Formula	Space group	Method	Result
Cu$_3$Si$_2$	C2/m	PET-OMAD-S (machine-learned potential)	Voigt–Reuss–Hill shear modulus 35.26 GPa; E$_{VRH}$ 97.24 GPa; Poisson's ratio from the Hill-averaged bulk and shear moduli 0.379; polycrystalline longitudinal sound velocity 5.174 km s⁻¹; polycrystalline shear wave velocity 2.286 km s⁻¹; θ$_D$^el 334.2 K
Mg$_3$Hg$_2$O$_5$	Immm	PET-OMAD-S (machine-learned potential)	volume per atom 11.5 A^3/atom
In$_4$Al$_2$As$_3$Bi$_3$	P3m1	PET-OMat-S (machine-learned potential)	formation energy per atom -0.04 eV/atom
CaInGaTe$_4$	I$\bar{4}$	TASK	electron effective mass 0.30 mₑ